Ta substituting for Hf in Hf2Zr3TiN6 (C2/m) (1 in 6) was studied in HSE, where its density of states N(E) averaged over approximately EF ± 0.4 eV equals 0.306 states/eV per atom. An Al substitutional on Cr in 2H-CrS2 (1 of 8 replaced) was studied in MACE-MPA-0 (machine-learned potential) (remark: doubtful: it includes the strain energy of another functional's geometry), where its ΔE_sub equals 0.89 eV. Within BLYP, rhombohedral CdSnO3 is found to have a calculated maximum bandgap in the neighbourhood of the Fermi energy of 1.192 eV and a calculated E_LUMO − E_HOMO of 1.192 eV. Experimentally, it has a band gap of 3.07 eV (ilmenite). rhombohedral Y2C3N6 (R-3c) was studied in GGA-PBEsol, where its mean atomic volume equals 16.0 Å^3/atom. Within PET-OMat-S (machine-learned potential), KGeTe3 (P-1) is found to have a G_VRH of 5.40 GPa, an E_VRH of 13.91 GPa, a Poisson's ratio νH in the Hill approximation of 0.289, a polycrystalline P-wave velocity of 2.048 km/s, a shear sound speed (polycrystalline) of 1.116 km/s and an elastic-constant Debye temperature TD of 110.3 K. A neutral Ga vacancy in Sc2CoGa (P4/mmm) (32-atom cell) was studied in HSE, where its density of states N(E) averaged over approximately EF ± 0.4 eV equals 0.346 states/eV per atom, its spin polarisation of the electronic states near the Fermi level equals 22.81 %, its total spin moment ms of the cell equals 7.678 μ_B and its maximum local spin moment equals 1.773 μ_B. The (10-10) surface of Sr2Mg6Zn3 (P-62m) (7.4 Å film) was studied in HSE, where its calculated Eg equals 0.00 eV. trigonal CaAg2S2 (P-3m1) was studied in GGA-PBEsol, where its mean atomic volume equals 19.8 Å^3/atom. Within PET-OMat-S (machine-learned potential), a (110) slab of tetragonal Hf2Ti3CN4 (I4mm) (d_slab = 4.4 Å) is found to have an E_surf of 1.29 J m⁻². A P substitutional on Se (site 2 of 2) in trigonal Nb2MoSe2Te4 (P3m1) (12.5% P substitution) was studied in optB88-vdW (remark: doubtful: the cells may differ in a second way, such as a distortion that only some of them made, so their differences needn't come from the stated change), where its density of states N(E) averaged over approximately EF ± 0.4 eV equals 0.648 states/eV per atom. A (100) slab of orthorhombic PbBrI (Pnma) (d_slab = 8.7 Å) was studied in r²SCAN, where its E_surf equals 0.10 J m⁻². A P substitutional on As in tetragonal BaMgAsF (P4/nmm) (1 of 8 replaced) was studied in HISS, where its calculated maximum bandgap in the neighbourhood of the Fermi energy equals 2.485 eV and its calculated E_LUMO − E_HOMO equals 2.485 eV. orthorhombic AlNbO4 (P21212) was studied in HSEsol, where its calculated Eg equals 3.79 eV. As substituting for Ta in D022 TaPd3 (I4/mmm) (1 in 9) was studied in r²SCAN+SOC (remark: doubtful: it includes the strain energy of another functional's geometry), where its ΔE_sub equals 1.17 eV. Within vdW-DF-cx, monoclinic ordered Cs0.4Li0.6I (C2/m) (remark: doubtful: it includes the strain energy of another functional's geometry) is found to have a ΔEf of -1.86 eV/atom. rhombohedral Cs3Ag3As2 (R-3m) was studied in PET-OMat-S+D3(BJ) (machine-learned potential), where its ΔEf equals -0.30 eV/atom. orthorhombic ordered Zr1.5Ti0.5Ge (Fmm2) was studied in GGA-PBEsol, where its density of states N(E) averaged over approximately EF ± 0.4 eV equals 0.643 states/eV per atom and its energy of mixing ΔE_mix (reference states: Zr2Ge and Ti2Ge, both in space group I4/mcm) equals 29.99 meV/atom. orthorhombic Sr2Co3O5 (Immm) was studied in GGA-PBEsol, where its lattice constant a equals 3.388 angstrom, its unit-cell parameter b equals 3.948 angstrom, its c equals 17.84 angstrom, its mass density equals 6.013 g/cm3, its average distance from each atom to its closest neighbor equals 2.039 angstrom and its mean nearest-neighbour (NN) distance of strontium for a coordination number of 8 equals 2.609 angstrom. Within HSE12s, antiperovskite Sc3InN (Pm-3m) is found to have a density of states N(E) averaged over approximately EF ± 0.4 eV of 0.408 states/eV per atom. A Sb substitutional on Ir (next to 3 Ir and 7 Si) in monoclinic Ir4Si5 (P21/m) (1 of 16 replaced) was studied in PET-OMAD-S (machine-learned potential), where its ΔE_sub equals 3.94 eV. Within r²SCAN, cubic TiCu3 (Fm-3m) is found to have a calculated Eg of 0.00 eV. Within DFT-LDA, monoclinic MnBiS2Br (C2/m) (remark: not the ground state) is found to have a maximum local spin moment of 4.266 μ_B. Within PET-OMat-S+D3(BJ) (machine-learned potential), cubic TaRuFeAl (F-43m) is found to have a G_VRH of 134.8 GPa, an E_VRH of 339.9 GPa, an elastic constant C11 of 420.9 GPa, an elastic constant C12 of 144.9 GPa, an elastic constant C44 of 132.7 GPa and a Poisson's ratio νH in the Hill approximation of 0.261. Mn3CuO4 (Fmmm) was studied in r²SCAN, where its ΔEf equals -1.53 eV/atom.